Simulation summary

Calculations on an O atom (bonded to 2 In and 1 Zn; 3.39 Å from the defect) at an O vacancy (charge 0; the missing O was bonded to 2 In and 1 Ga; nearest metals In at 1.7 Å, Ga at 1.7 Å, In at 1.8 Å, Zn at 3.4 Å and In at 3.8 Å) in low-density amorphous structure of InGaZnO₄ at 4.75 grams per cubic centimetre with r2SCAN (remark: not checked against measurements; a learned potential made the glass; with the core hole its sign may differ) yield an O 1s BE shift (initial state only) vs. mean O BE of the defect-free film of -0.07 eV and an initial-state O 1s core-level shift (CLS) from the same atom's binding energy in the pristine structure of -0.13 eV. Calculations on an O atom (bonded to 3 Ga; 3.96 Å from the defect) at interstitial H (charge +1; as a hydroxyl; nearest metals In at 2.7 Å, Ga at 2.9 Å, In at 2.9 Å, Ga at 3.2 Å and Ga at 3.3 Å) in amorphous multicomponent oxide with In, Ga and Zn cations in a mole ratio of 1:2:1 with r2SCAN (remark: not checked against measurements; a learned potential made the glass; includes a lasting rearrangement of the glass; without the cell's charged background, about 0.2 eV higher per unit of positive charge; with the core hole its sign may differ) yield an O 1s BE shift (initial state only) vs. mean O BE of the defect-free film of 0.40 eV and an initial-state O 1s core-level shift (CLS) from the same atom's binding energy in the pristine structure of 0.04 eV.